Calculations on Sc4P3S (Cmmm) with HSE yield a shear sound speed (polycrystalline) of 4.677 km s⁻¹ and a θ_D from elastic constants of 583.6 K.
With HSE, we obtain for V4Cr5(110) (I4/mmm) (t_film = 12.2 Å) a work function φ of 4.94 eV.
Calculations on Ti4NiZn(110) (P4/mmm) (t_film = 8.4 Å) with HSE yield a mean density of states in a window of roughly ±0.2 eV centred on E_F of 0.479 states/eV per atom and a maximum atom-resolved spin moment of 1.277 μ_B.
Calculations on cobalt(0001) (P6/mmm) (t_film = 10.4 Å) with HISS (remark: doubtful: it includes the strain energy of another functional's geometry) yield a surface energy per unit area of -0.20 J m-2. Measurements on Co (Fm-3m) find a mean surface energy of 1.95 J/m² (solid-vapour, near melting point).
Calculations on AgNi3PdSn (R3m) with PET-OMat-S (machine-learned potential) yield a volume per atom of 14.6 Å³/atom.
With r²SCAN, we obtain for Mn substituting for Ge in Cu2GeS3 (Imm2) (1 in 5) a mean density of states in a window of roughly ±0.4 eV centred on E_F of 0.275 states/eV per atom, a spin polarization near the Fermi level of 28.24 %, a net magnetic moment of the simulation cell (spin only) of 3.715 μ_B and a maximum atom-resolved spin moment of 3.999 μ_B.
Calculations on the point defect Se_Cl in FrCdCl3 (P6_3/mmc) (substituted fraction x = 1/18) with GGA-PBEsol yield a substitutional energy of 2.77 eV.
With r²SCAN, we obtain for Hf3Ti3Ge2Si (P-62m) an a-axis length of 6.999 angstrom, a cell parameter along the c axis of 3.709 angstrom, a D_calc of 8.997 g/cm3, a mean nearest-neighbour (NN) spacing of 2.660 angstrom and a shortest nearest-neighbor distance of 2.520 angstrom.
With HSE12+SOC, we obtain for TiNi2Ga(110) (P4/mmm) (t_film = 8.5 Å) a mean density of states in a window of roughly ±0.2 eV centred on E_F of 0.379 states/eV per atom.
With MACE-MPA-0+D3(BJ) (machine-learned potential), we obtain for MgZn2HgTe4 (I-4) a C44 of 23.50 GPa, an ω_max(Γ) of the simulation cell of 244.8 cm-1, a Poisson's ratio (Hill) of 0.348, a polycrystalline longitudinal elastic wave velocity v_l of 3.401 km s⁻¹, a shear sound speed (polycrystalline) of 1.643 km s⁻¹ and a θ_D from elastic constants of 174.4 K.
With r²SCAN, we obtain for Ti2Co (Fd-3m) an a-axis length of 11.16 angstrom. As measured, it has a = 11.283 Å (cubic).
Calculations on the point defect V_La⁰ (16-fold site) in La4SbN2 (P2_1/m) (28 atoms/cell) with r²SCAN yield a mean density of states in a window of roughly ±0.4 eV centred on E_F of 0.559 states/eV per atom.
Calculations on TaMo2C(11-20) (P6_3/mmc) (t_film = 4.5 Å) with r²SCAN yield a calculated band-gap energy of 0.00 eV.
With r²SCAN, we obtain for WMoGeSi3 (Cmcm) an a-axis length of 4.575 angstrom, a b-axis length of 7.898 angstrom and a cell parameter along the c axis of 9.163 angstrom.
Calculations on the point defect V_Ge⁰ in SiGeO4 (Cmmm) (24 atoms/cell) with HSEsol yield a calculated largest energy gap near the Fermi level of 2.589 eV, a calculated energy gap between occupied and unoccupied states of 0.000 eV, a net magnetic moment of the simulation cell (spin only) of 4 μ_B and a maximum atom-resolved spin moment of 0.494 μ_B.
Calculations on the point defect Cl_S (site 2 of 5) in ZrSn2S5Se (Cm) (substituted fraction x = 1/15) with r2SCAN+D3(BJ) yield an a-axis length of 13.71 angstrom, a b-axis length of 3.676 angstrom, a cell parameter along the c axis of 8.802 angstrom, an average of the 3 shortest interatomic distances from the doping site of 2.762 angstrom and a relative variation of the volume per atom of 0.821 %.
Calculations on the point defect V_Ga⁰ in Ga4As3Sb (I-42m) (40-atom supercell, elemental reference states) with GGA-PBEsol yield a formation energy of 2.66 eV.
With rev-vdW-DF2+U, we obtain for the (010) surface of WVO4 (Pmn21) (9.4 Å film) a work function φ of 5.90 eV.
Calculations on RbMn3Cr2S8 (C2/m) with SOGGA11 yield a net magnetic moment μ of 0.88 μB/atom.
With MACE-MPA-0 (machine-learned potential), we obtain for RbKSb2S4 (C2) a volume per atom of 33.2 Å³/atom.
Calculations on iridium(0001) (P6_3/mmc) (t_film = 15.5 Å) with GGA-PBEsol yield a mean density of states in a window of roughly ±0.2 eV centred on E_F of 1.231 states/eV per atom.
With PET-OMat-S (machine-learned potential), we obtain for Y2HfAs3 (C2/m) a volume per atom of 22.8 Å³/atom.
Calculations on a film, in (110) orientation, of MnAu8Cu2 (≈8-Å-thick layer with the outermost Au substituted by Hg, indices in the ordered crystal's lattice basis) with r²SCAN yield a work function φ of 4.66 eV.
With GGA-PBEsol, we obtain for AgIn5Sb(100) (I4mm) (t_film = 4.9 Å) (remark: doubtful) a mean density of states in a window of roughly ±0.2 eV centred on E_F of 0.364 states/eV per atom.